1. W2HfVN4 (space group R3m, #160): SevenNet-l3i5 (machine-learned potential) (remark: doubtful: it relaxed to a cell whose proportions differ from the given one's by over 8%; without LO-TO splitting) highest optical phonon frequency at Γ 648 cm^-1
2. ZrGeSeTe3 (space group Cmc21, #36): PET-OMat-S+D3(BJ) (machine-learned potential) (remark: without LO-TO splitting) highest optical phonon frequency at Γ 244 cm^-1
3. ZrSn2S6 (space group P-3m1, #164): rev-vdW-DF2 (remark: without LO-TO splitting) highest optical phonon frequency at Γ 347 cm^-1
4. BaIrPbO6 (space group P312, #149): SevenNet-l3i5 (machine-learned potential) (remark: without LO-TO splitting) highest optical phonon frequency at Γ 647 cm^-1
5. B3Al5Sb7As (space group R3m, #160): PET-MAD-S 1.6+D3(BJ) (machine-learned potential) (remark: without LO-TO splitting) highest optical phonon frequency at Γ 552 cm^-1
6. ZnIrBr6 (space group R-3): SevenNet-l3i5 (machine-learned potential) (remark: without LO-TO splitting) highest optical phonon frequency at Γ 216 cm^-1
7. HfRhPb (space group Pnma, #62): PET-OMAD-S (machine-learned potential) (remark: without LO-TO splitting) highest optical phonon frequency at Γ 176 cm^-1
8. TaNbSn4 (space group I422, #97): GGA-PBEsol (remark: without LO-TO splitting) highest optical phonon frequency at Γ 227 cm^-1
9. strontium gallate (SrGa2O4) (space group Pnma, #62): SevenNet-0 (machine-learned potential) (remark: without LO-TO splitting) highest optical phonon frequency at Γ 586 cm^-1
10. Nb2ZrTaW4Si4 (space group Amm2, #38): GGA-PBEsol (remark: without LO-TO splitting) highest optical phonon frequency at Γ 461 cm^-1
11. InGeP (space group P3m1, #156): PET-OMAD-S (machine-learned potential) (remark: without LO-TO splitting) highest optical phonon frequency at Γ 264 cm^-1
12. Rb2AgBr7 (space group I4/mmm): PET-MAD-S 1.6 (machine-learned potential) (remark: without LO-TO splitting) highest optical phonon frequency at Γ 261 cm^-1
13. TiCoNiZn (space group F-43m): HSEsol (remark: without LO-TO splitting) highest optical phonon frequency at Γ 276 cm^-1
14. Na2ZnCdAs2 (space group P-4m2, #115): PET-OMat-S (machine-learned potential) (remark: without LO-TO splitting) highest optical phonon frequency at Γ 183 cm^-1
15. Rh2CoIn (space group I4/mmm, #139): GGA-PBEsol (remark: without LO-TO splitting) highest optical phonon frequency at Γ 236 cm^-1
16. MnOs4Co2Pd (space group I4/mmm, #139): r²SCAN (remark: doubtful: it relaxed to a cell whose proportions differ from the given one's by over 8%; without LO-TO splitting) highest optical phonon frequency at Γ 268 cm^-1